Simulation summary

trigonal ordered In0.5Ga0.5As (P3m1, no. 156), (0001) in-plane biaxial strain of -1.6%
functional: r²SCAN
lattice parameter along the a axis: 4.084 Å
cell length c: 13.83 Å
calculated density: 5.559 g/cm^3
average distance from each atom to its closest neighbor: 2.505 Å
minimum first-shell distance around In: 2.570 Å
maximum distance from In to its first-shell neighbors: 2.642 Å

tetragonal ordered Cd0.2Zn0.8Te (I-4m2, no. 119), (001) in-plane biaxial strain of +1%
functional: PBE
lattice parameter along the a axis: 4.475 Å
cell length c: 31.03 Å
calculated density: 5.408 g/cm^3
average distance from each atom to its closest neighbor: 2.708 Å
minimum first-shell distance around Te: 2.690 Å
maximum distance from Te to its first-shell neighbors: 2.843 Å

tetragonal Ca2ScVO6 (I4/m, no. 87), (001) in-plane biaxial strain of +1%
functional: PBE
lattice parameter along the a axis: 5.500 Å
cell length c: 7.846 Å
calculated density: 3.807 g/cm^3
average distance from each atom to its closest neighbor: 2.018 Å
minimum first-shell distance around O: 1.869 Å
maximum distance from O to its first-shell neighbors: 2.102 Å

monoclinic Rb6FeSb3 (P2_1/m, no. 11)
functional: PBE
lattice parameter along the a axis: 10.80 Å
length of lattice vector b: 6.299 Å
cell length c: 12.45 Å
β (conventional cell): 102.5 °

trigonal CoNiTe2 (P-3m1, no. 164)
functional: PBE
lattice parameter along the a axis: 3.972 Å
cell length c: 5.289 Å
calculated density: 8.566 g/cm^3
average distance from each atom to its closest neighbor: 2.625 Å
minimum first-shell distance around Co: 2.619 Å
maximum distance from Co to its first-shell neighbors: 2.644 Å

SnGeTe2 (R-3m)
functional: PBEsol
lattice parameter along the a axis: 4.305 Å
cell length c: 21.19 Å
calculated density: 6.540 g/cm^3
average distance from each atom to its closest neighbor: 3.013 Å

trigonal CaCuFeF6 (P-31c, no. 163)
functional: PBE+U
lattice parameter along the a axis: 5.409 Å
cell length c: 9.829 Å

trigonal Sn3S2Se (P-3m1, no. 164), uniaxially strained by +1% along [11-20]
functional: PBEsol
lattice parameter along the a axis: 4.115 Å
cell length c: 10.02 Å
calculated density: 5.609 g/cm^3
average distance from each atom to its closest neighbor: 2.891 Å
minimum first-shell distance around S: 2.877 Å
maximum distance from S to its first-shell neighbors: 2.887 Å